We ran LDA on BaPbSO6 in P312 and found that its conduction-band effective mass is 0.46 m_0.

We ran PBEsol on tetragonal WFeIrRh in #119 and found that its frequency of the lowest Γ-point optical mode (negative values denote imaginary frequencies) is 143.2 cm-1.

We ran PBEsol on tetragonal AuCd2AlSe4 in #121 (same cell size and shape as AgCd2AlSe4) (remark: without LO-TO splitting) and found that its highest phonon wavenumber at q = 0 (without LO–TO splitting) is 335 cm-1.

When Ca2AgInTe4 in I-42m is calculated with PBEsol (remark: doubtful), the static dielectric constant is 9.

We ran LDA on orthorhombic SnGe3Si6 in #44 and found that its frequency of the lowest Γ-point optical mode (negative values denote imaginary frequencies) is 58.15 cm-1.

When tetragonal AuB in #129 (same cell size and shape as IrB) is calculated with HSE06, the calculated bandgap energy is 0.0 eV.

When rhombohedral MgNbI4 in #166 (same cell size and shape as MgVI4) is calculated with SCAN+rVV10 (remark: doubtful: a missing or small moment may come from starting with too little spin, or none), the calculated bandgap energy is 0.0 eV.

When hexagonal LuTaP2 in #194 is calculated with PBEsol, the compression modulus is 145 GPa.

We ran HSE06 on 2H-ScCuO2 in #194 (+1% [0001] uniaxial strain) and found that its calculated bandgap energy is 3.7 eV. Experimentally, unstrained ScCuO2 (phase not stated) has an optical gap of 3.3 eV.

We ran GFN1-xTB (tight binding) on trigonal PbSi4C5 in #156 and found that its conduction-band effective mass is 0.85 m_0.

When monoclinic NbV2Al3 in #12 is calculated with r2SCAN, the frequency of the lowest Γ-point optical mode (negative values denote imaginary frequencies) is 177.2 cm-1.

We ran MACE-MPA-0 (machine-learned potential) on tetragonal Zn2OS in #122 (biaxial ε∥ = -1.2%, (100) plane) and found that its elastic strain energy is 1.294 meV atom⁻¹ and its mean in-plane stress (negative in compression) is -1.110 GPa.

When monoclinic Ac2Lu2Te5S in #8 (biaxial ε∥ = -2.4%, (010) plane) is calculated with optB86b-vdW (remark: doubtful: the gap is so narrow that the bands may be crossed or inverted), the calculated bandgap energy is 0.1 eV.

When orthorhombic Ta3Pd in #65 is calculated with vdW-DF-cx, the density of electronic states g(E) within roughly 0.2 eV on either side of the Fermi level is 0.944 states/eV per atom and the Fermi velocity averaged over the Fermi surface is 4.194 10⁵ m/s.

When trigonal Lu3C2 in #164 is calculated with MACE-MPA-0 (machine-learned potential), the heat of formation is -0.4 eV per atom.

We ran r2SCAN on rhombohedral AlB3N3Sb in #160 and found that its average volume per atom is 10 Å³ per atom.